First-principles data

(0001) face of beta-Si3N4 carrying 6.0 NH2 sites and 6.0 NH sites per nm², band of the symmetric N-H stretch of NH2 bonded to Si (one mode per cell) at the reacting site after the step N-H* + Hf(NMe2)4 → N-Hf(NMe2)3* + HNMe2, simulation cell of 1.5 nm² by r²SCAN+rVV10 (remark: such values missed their lab check in r2SCAN+rVV10; the product may have lower forms) -> band position (harmonic approximation) 3483 cm^-1, 0→1 transition wavenumber (Morse oscillator estimate) 3324 cm^-1, harmonic band position after H → D exchange 2519 cm^-1
bare Ru(0001), band of the skeletal bend at C bonded to O, two Ru and W (mixed with the skeletal bend at Ru bonded to C, O and 9 Ru; the 3rd highest in wavenumber of 3 such; one mode per cell) at the reacting site before the step W(CO)5* → W(CO)4* + CO* (earlier: W(CO)6 dissociates at its bond to CO), 1.0 nm² cell by r²SCAN+rVV10 (remark: such values missed their lab check in r2SCAN+rVV10) -> band position (harmonic approximation) 354 cm^-1
α-cristobalite SiO2(101) with 4.9 single silanols per nm², band of the symmetric C-H stretch of CH3 bonded to Si (3 modes per cell) at the reacting site before the step O-SiMe3* + InMe3 → O-InMe2* + SiMe4 (earlier: SiMe3(NMe2) binds at O-H and loses NMe2 as HNMe2), 1.6 nm² cell by r²SCAN+rVV10 (remark: such values missed their lab check in r2SCAN+rVV10) -> intensity-weighted harmonic frequency ΣI_iω_i/ΣI_i 3008 cm^-1, 0→1 transition wavenumber (Morse oscillator estimate) 2882 cm^-1, harmonic band position after H → D exchange 2162 cm^-1
α-Al2O3(0001) (hydroxylated, bridging OH: 15.3 nm⁻²), band of the Hf-O stretch of O bonded to C and Hf (mixed with the motion of the slab's own bonds; skeletal bend at Al bonded to six O; 2 modes per cell) at the reacting site after the step O-H* + Hf(OMe)4 → O-Hf(OMe)3* + MeOH, simulation cell of 1.4 nm² by rev-vdW-DF2 (remark: such values missed their lab check in r2SCAN+rVV10; the product may have lower forms; less sure, as it couples to atoms that were held) -> intensity-weighted harmonic frequency ΣI_iω_i/ΣI_i 426 cm^-1
hydroxylated (-111) face of monoclinic-phase HfO2 with singly coordinated OH at 2.3 nm⁻² and bridging OH at 2.3 nm⁻², band of the O-H stretch of OH bonded to two Hf (2 modes per cell) at the reacting site before the step O-H* + HfCp2Cl2 → O-Hf(C5H5)2Cl* + HCl, simulation cell of 1.3 nm² by rev-vdW-DF2 (remark: such values missed their lab check in r2SCAN+rVV10; other bonds also changed, which the equation doesn't show) -> intensity-weighted harmonic frequency ΣI_iω_i/ΣI_i 3633 cm^-1
uncovered (110) face of molybdenum, loss peak (mostly the umbrella of CH3 bonded to Mo and Si) in the infrared difference spectrum (after less before, reacting groups only, field normal to the surface, 20 cm-1 line width) of the step F* + SiMe3* → SiMe3F (earlier: SiMe3F dissociates at its bond to F), simulation cell of 1.1 nm² by r²SCAN+rVV10 (remark: such values missed their lab check in r2SCAN+rVV10; the product may have lower forms) -> band position (harmonic approximation) 1342 cm^-1
bare Ir(111), band of the antisymmetric C-H stretch of CH3 bonded to N (2 modes per cell) at the reacting site before the step SiMe3* → SiMe2* + Me* (earlier: SiMe3(NMe2) dissociates at its bond to NMe2), 1.0 nm² cell by r²SCAN+rVV10 (remark: such values missed their lab check in r2SCAN+rVV10) -> intensity-weighted harmonic frequency ΣI_iω_i/ΣI_i 3064 cm^-1, 0→1 transition wavenumber (Morse oscillator estimate) 2899 cm^-1, harmonic band position after H → D exchange 2272 cm^-1
diamond (carbon), native C interstitial complexed with H in an interstitial position, charge 0, Cs symmetry, local vibrational mode: the 2nd highest of 7, shared by the defect's C and H by PBEsol at r²SCAN's lattice -> harmonic wavenumber ν̃ 1838 cm^-1
OH/H-terminated AlN(10-10) (one OH on each surface Al, one H on each surface N), band of the O-H stretch of OH bonded to Al (one mode per cell) at the reacting site after the step O-H* + MoO2Cl2 → O-MoO2Cl* + HCl, simulation cell of 0.9 nm² by PBEsol (remark: the product may have lower forms) -> band position (harmonic approximation) 3725 cm^-1
4H-SiC(0001) with 1 ML of OH atop the surface Si atoms, band of the C-H stretch of CH3 bonded to N (one mode per cell) at the reacting site after the step O-H* + Hf(NMe2)4 → O-Hf(NMe2)3* + HNMe2, simulation cell of 1.0 nm² by rev-vdW-DF2 (remark: an idealized termination; the product may have lower forms) -> band position (harmonic approximation) 3071 cm^-1
hydroxylated m-ZrO2(001) with 7.5 bridging OH/nm², band of the O-H stretch of OH bonded to two Zr (one mode per cell) at the reacting site after the step O-H* + MoO2Cl2 → O-MoO2Cl* + HCl, simulation cell of 1.1 nm² by r²SCAN+rVV10 (remark: such values missed their lab check in r2SCAN+rVV10; the product may have lower forms) -> band position (harmonic approximation) 3827 cm^-1, 0→1 transition wavenumber (Morse oscillator estimate) 3640 cm^-1, harmonic band position after H → D exchange 2787 cm^-1
bare Cu(100), band of the rock of CH3 bonded to Si (the lower in wavenumber of 2 such; 3 modes per cell) at the reacting site after the step SiMe3(NMe2) → SiMe3* + NMe2*, 1.0 nm² cell by rev-vdW-DF2 (remark: such values missed their lab check in r2SCAN+rVV10; the product may have lower forms) -> intensity-weighted harmonic frequency ΣI_iω_i/ΣI_i 695 cm^-1